Simulation summary

## SrBa₂SeO₆ (Fm-3m, no. 225)
SCAN+rVV10 results
theoretical direct gap Eg,dir: 3.211 eV

## Ta₄Zr₄Se₃S (I4mm, no. 107), on the lattice of Ti4Ta4Se3S
rVV10 results
remark: without LO-TO splitting
ω_max(Γ): 378 cm⁻¹

## MgBe2S3 (Cc)
GGA-PBEsol results
static dielectric constant ε0: 7.7

## FeSi₂ (Fm-3m, no. 225), +0.5% biaxial strain in the (111) plane
LDA results
wavenumber of the lowest-lying optical phonon at the Brillouin zone centre (negative if imaginary): 310.5 cm⁻¹